First-principles data

GaN(10-10) (clean surface), surface Ga atom (bonded to 3 N, and to Cl of the adsorbate; level with the adsorbate-free surface's top heavy atom; one of 2 alike) beside intact adsorbed AlCl3, adsorbate coverage of 1.01 per nm²
functional: r2SCAN+rVV10
remark: at best metastable, as a reacted form is lower
shortest bond length Ga-N: 1.84 Å
longest bond length Ga-N: 1.96 Å
bond length Ga-Cl (to the adsorbate): 2.37 Å